Calculated properties

ReF6 (space group Pnma) by r2SCAN+rVV10 → μ<sub>0M</sub> 0.12 T
CuTa<sub>2</sub>O<sub>6</sub> (space group Pmmm, No. 47) by DFT-r2SCAN → μ<sub>0M</sub> 0.055 T
Mn<sub>2</sub>Au<sub>3</sub>Al<sub>3</sub> (space group P6<sub>3</sub>/mcm, No. 193) by DFT-r2SCAN → μ<sub>0M</sub> 0.68 T, DOS spin polarization at E<sub>F</sub> -19 %
Rb2UBr4F2 (space group C2/m) by r2SCAN+U → μ<sub>0M</sub> 0.083 T